Compound	System	Theory	Spin density integrated over the atom's Voronoi cell [electrons]
monoclinic ZrO$_2$	Cl$_{O}$–Vac$_{O}$ complex, charge 0, spin 1/2, on the O site with 3 Zr at a mean 2.09 Å and the O site with 3 Zr at a mean 2.09 Å, about C1 symmetry, nucleus: Zr with 5 O at 2.11 to 2.34 Å and 1 Cl at 2.42 Å, with the most spin	r2SCAN on HSE06 geometries	0.454